Computed values

| formula | space group | method | bulk modulus [GPa] |
|---|---|---|---|
| Pb₂SnY | Cmcm | r2SCAN meta-GGA | 55 |
| HgScInSnS6 | I41md | r2SCAN+rVV10 | 58 |
| Ge₇P₆Zn₃ | P-42m | r2SCAN meta-GGA | 80 |
| CaY3CuAu3GaSi3 | P63/mmc | r2SCAN meta-GGA | 88 |